Computed values

With r2SCAN+rVV10 shifted to the HSE06 gap, we obtain for C15H9ClO in #4 a theoretical offset of the absorption onset above the band gap of 0.01 eV, a direct-transition absorption onset at α = 10 × 10⁴ cm⁻¹ of 3.18 eV, a direct contribution to the absorption coefficient at 589 nm of 0.00 per μm and an ideal solar cell efficiency η (thickness L = 0.5 μm, direct absorption) of 12.6 %. With r2SCAN+U shifted to the HSE06 gap, we obtain for RbMnPaO5 in #9 a theoretical offset of the absorption onset above the band gap of 0.12 eV, a direct-transition absorption onset at α = 10 × 10⁴ cm⁻¹ of 2.42 eV, a direct contribution to the absorption coefficient at 589 nm of 0.00 per μm and an ideal solar cell efficiency η (thickness L = 0.5 μm, direct absorption) of 15.1 %. With r2SCAN+U shifted to the HSE06 gap, we obtain for CaCrO3 in P-1 a theoretical offset of the absorption onset above the band gap of 0.13 eV, a direct-transition absorption onset at α = 10 × 10⁴ cm⁻¹ of 2.51 eV, a direct contribution to the absorption coefficient at 589 nm of 0.20 per μm and an ideal solar cell efficiency η (thickness L = 0.5 μm, direct absorption) of 18.0 %. Calculations on CsPuBr5 in #2 with r2SCAN+rVV10 shifted to the HSE06 gap yield a theoretical offset of the absorption onset above the band gap of 0.23 eV, a direct-transition absorption onset at α = 10 × 10⁴ cm⁻¹ of 2.69 eV, a direct contribution to the absorption coefficient at 589 nm of 0.64 per μm and an ideal solar cell efficiency η (thickness L = 0.5 μm, direct absorption) of 18.3 %. Calculations on LaAg5Te4 in Immm with r2SCAN+rVV10 shifted to the HSE06 gap yield a theoretical offset of the absorption onset above the band gap of 0.06 eV, a direct-transition absorption onset at α = 10 × 10⁴ cm⁻¹ of 1.98 eV, a direct contribution to the absorption coefficient at 589 nm of 12 per μm and an ideal solar cell efficiency η (thickness L = 0.5 μm, direct absorption) of 19.7 %. Calculations on Ba3Ga2N4 in #52 with r2SCAN shifted to the HSE06 gap yield a theoretical offset of the absorption onset above the band gap of 0.28 eV, a direct-transition absorption onset at α = 10 × 10⁴ cm⁻¹ of 3.47 eV, a direct contribution to the absorption coefficient at 589 nm of 0.00 per μm and an ideal solar cell efficiency η (thickness L = 0.5 μm, direct absorption) of 5.2 %. Calculations on GaVBr4 in C2/m with r2SCAN+U+rVV10 shifted to the HSE06 gap yield a theoretical offset of the absorption onset above the band gap of 0.48 eV, a direct-transition absorption onset at α = 10 × 10⁴ cm⁻¹ of 2.01 eV, a direct contribution to the absorption coefficient at 589 nm of 13 per μm and an ideal solar cell efficiency η (thickness L = 0.5 μm, direct absorption) of 13.0 %. With r2SCAN+rVV10 shifted to the HSE06 gap, we obtain for Cs3Sr2UTe6 in #12 a theoretical offset of the absorption onset above the band gap of 0.08 eV, a direct-transition absorption onset at α = 10 × 10⁴ cm⁻¹ of 1.77 eV, a direct contribution to the absorption coefficient at 589 nm of 7.5 per μm and an ideal solar cell efficiency η (thickness L = 0.5 μm, direct absorption) of 29.0 %. Calculations on RbAgScCl6 in #5 with r2SCAN+rVV10 shifted to the HSE06 gap yield a theoretical offset of the absorption onset above the band gap of 0.34 eV, a direct-transition absorption onset at α = 10 × 10⁴ cm⁻¹ of 2.47 eV, a direct contribution to the absorption coefficient at 589 nm of 0.00 per μm and an ideal solar cell efficiency η (thickness L = 0.5 μm, direct absorption) of 13.1 %. Calculations on CuInI2Br2 in #1 with r2SCAN+rVV10 shifted to the HSE06 gap yield a theoretical offset of the absorption onset above the band gap of 0.07 eV, a direct-transition absorption onset at α = 10 × 10⁴ cm⁻¹ of 3.07 eV, a direct contribution to the absorption coefficient at 589 nm of 0.00 per μm and an ideal solar cell efficiency η (thickness L = 0.5 μm, direct absorption) of 11.4 %. Calculations on HgRh(SO4)2 in #2 with r2SCAN shifted to the HSE06 gap yield a theoretical offset of the absorption onset above the band gap of 0.13 eV, a direct-transition absorption onset at α = 10 × 10⁴ cm⁻¹ of 1.63 eV, a direct contribution to the absorption coefficient at 589 nm of 0.00 per μm and an ideal solar cell efficiency η (thickness L = 0.5 μm, direct absorption) of 18.6 %. With r2SCAN+rVV10 shifted to the HSE06 gap, we obtain for YMgInSe3 in #63 a theoretical offset of the absorption onset above the band gap of 0.51 eV, a direct-transition absorption onset at α = 10 × 10⁴ cm⁻¹ of 3.20 eV, a direct contribution to the absorption coefficient at 589 nm of 0.00 per μm and an ideal solar cell efficiency η (thickness L = 0.5 μm, direct absorption) of 9.2 %.